Compound & Symmetry & System & Method & Remark & Result \\
\hline
anatase TiO$_2$ & - & Mg incorporated on the Ti sublattice (Mg$_\text{Ti}$), charge -1, spin 1/2, about C2v symmetry, nucleus: Ti with 6 O at 1.84 to 2.07 Å, 2.07 Å from the atom with the most spin, mean of 2 alike & HSE06 & this charge is never the stable one & integrated p spin density inside the atomic PAW sphere -0.003 electrons; integrated d spin density inside the atomic PAW sphere -0.022 electrons \\
2H-AlN & - & Ge incorporated on the N sublattice (Ge$_\text{N}$), charge 0, spin 1/2, about C1 symmetry, nucleus: N with 4 Al at 1.88 to 1.91 Å, 3.14 Å from the atom with the most spin, mean of 2 alike & HSE06 & - & integrated p spin density inside the atomic PAW sphere 0.048 electrons \\
alpha-quartz SiO2 & P3221 & Al on Si's site next to a vacancy of O, charge 0, spin 1/2, about C1 symmetry, nucleus: O with 2 Si at 1.60 to 1.62 Å, 1.6 Å from the atom with the most spin, the higher in isotropic coupling's size of 2 such & HSE06 & this charge is never the stable one & integrated p spin density inside the atomic PAW sphere 0.038 electrons \\
orthorhombic Si$_2$N$_2$O & Cmc2$_1$, orthorhombic & antisite O on the N sublattice (O$_\text{N}$), charge 0, spin 1/2, about C1 symmetry, nucleus: N with 3 Si at 1.73 to 1.74 Å, 2.67 Å from the atom with the most spin & HSE06 & this charge is never the stable one & integrated p spin density inside the atomic PAW sphere 0.029 electrons \\
alpha-quartz GeO$_2$ & P3$_1$21, trigonal & N incorporated on the O sublattice (N$_\text{O}$), charge +1, spin 1, about C1 symmetry, nucleus: O with 2 Ge at 1.73 to 1.76 Å, 2.65 Å from the atom with the most spin & HSE06 & a lower, rearranged state exists & integrated p spin density inside the atomic PAW sphere 0.033 electrons \\
wurtzite GaN & - & Ni incorporated on the Ga sublattice (Ni$_\text{Ga}$), charge -1, spin 1, about C1 symmetry, nucleus: N with 3 Ga at 1.90 to 1.92 Å and 1 Ni at 2.01 Å, 2.01 Å from the atom with the most spin, the lower in isotropic coupling's size of 2 such & HSE06 & - & integrated p spin density inside the atomic PAW sphere 0.034 electrons \\
monoclinic ZrO$_2$ & P2$_1$/c, monoclinic & Sn incorporated on the Zr sublattice (Sn$_\text{Zr}$), charge +1, spin 1/2, about C1 symmetry, nucleus: O with 1 Sn at 2.17 Å and 2 Zr at 2.22 to 2.27 Å, with the most spin & HSE06 & - & integrated p spin density inside the atomic PAW sphere 0.657 electrons \\
monoclinic HfO2 & P21/c & Ni on Hf's site, charge 0, spin 1, about C1 symmetry, nucleus: O with 3 Hf at 2.03 to 2.16 Å, 4.5 Å from the atom with the most spin & HSE06 & the ground state is unsure & integrated p spin density inside the atomic PAW sphere 0.028 electrons \\
β-Ga$_2$O$_3$ & - & N in an interstitial position (N$_\text{i}$), charge 0, spin 1/2, about C1 symmetry, nucleus: O with 3 Ga at 1.83 to 1.94 Å, 2.88 Å from the atom with the most spin & HSE06 & - & integrated p spin density inside the atomic PAW sphere 0.009 electrons \\
beta-Si$_3$N$_4$ & - & Sb incorporated on the N sublattice (Sb$_\text{N}$), charge +1, spin 1/2, on the N site with 3 Si at a mean 1.74 Å, about Cs symmetry, nucleus: N with 3 Si at 1.68 to 1.73 Å, 3.57 Å from the atom with the most spin & HSE06 & this charge is never the stable one & integrated p spin density inside the atomic PAW sphere 0.011 electrons \\
wurtzite ZnO & P63mc & Ga on Zn's site next to a vacancy of Zn, charge +1, spin 1, about Cs symmetry, nucleus: O with 4 Zn at 1.95 to 1.99 Å, 3.02 Å from the atom with the most spin, mean of 2 alike & HSE06 & - & integrated p spin density inside the atomic PAW sphere 0.031 electrons \\
tetragonal HfSiO$_4$ & I4$_1$/amd, tetragonal & vacancy on the Si sublattice (V$_\text{Si}$), charge -2, spin 1, about C2 symmetry, nucleus: O with 2 Hf at 1.93 to 1.98 Å, 2.58 Å from the atom with the most spin, mean of 2 alike & HSE06 & this charge is never the stable one & integrated p spin density inside the atomic PAW sphere 0.029 electrons \\
bixbyite In$_2$O$_3$ & - & Ga incorporated on the In sublattice (Ga$_\text{In}$), charge +1, spin 1/2, on the In site with 6 O at a mean 2.18 Å, about C1 symmetry, nucleus: O with 1 Ga at 2.13 Å and 2 In at 2.23 to 2.34 Å, with the most spin & HSE06 & - & integrated p spin density inside the atomic PAW sphere 0.616 electrons \\
alpha-Al2O3 & R-3c & Si on Al's site next to a vacancy of Al, charge 0, spin 1, about C1 symmetry, nucleus: O with 3 Al at 1.87 to 1.94 Å, with the most spin, mean of 2 alike & HSE06 & - & integrated p spin density inside the atomic PAW sphere 0.645 electrons \\
monoclinic InGaZnO$_4$ & P2/m, monoclinic & N incorporated on the O sublattice (N$_\text{O}$), Ga and Zn ordered in rows, charge 0, spin 1/2, on the O site with 2 Ga and 2 Zn at a mean 2.03 Å, about Cs symmetry, nucleus: N with 2 Ga at 1.92 Å and 1 Zn at 1.98 Å, part of the defect and with the most spin & HSE06 & - & integrated p spin density inside the atomic PAW sphere 0.548 electrons \\
monoclinic HfZrO$_4$ & Pc, monoclinic & C incorporated on the O sublattice (C$_\text{O}$), polar orthorhombic phase, Hf and Zr in alternate (001) planes, charge +1, spin 1/2, on the O site with 2 Hf and 2 Zr at a mean 2.19 Å, about C1 symmetry, nucleus: O with 1 C at 1.43 Å, 2 Zr at 2.14 to 2.17 Å and 2 Hf at 2.72 to 2.75 Å, 1.43 Å from the atom with the most spin & HSE06 & this charge is never the stable one & integrated p spin density inside the atomic PAW sphere 0.080 electrons \\
BN & F-43m & vacancy of B, charge 0, spin 3/2, about Td symmetry, nucleus: N with 3 B at 1.52 Å, with the most spin, mean of 4 alike & HSE06 & - & integrated p spin density inside the atomic PAW sphere 0.436 electrons \\